First-principles data

| formula | system | theory | remark | Mo Bader charge (ground state) [e] | final-state partial charge on Mo from Bader analysis, including the charge of the core hole [e] | difference between the highest and lowest initial-state Mo 3d5/2 shifts of like atoms [eV] |
|---|---|---|---|---|---|---|
| clean Mo(110) | surface Mo atom (bonded to 10 Mo, and to O of the adsorbate; 0.1 Å above the adsorbate-free surface's top heavy atom; one of 3 alike) beside reacted MoO2Cl2 (split into ClMo (on Mo), 2 × O (on Mo) and Cl (on Mo)), surface coverage 0.89 nm⁻² | r²SCAN on r²SCAN+rVV10 geometries | other products may be lower | 0.26 | -0.17 | 0.22 |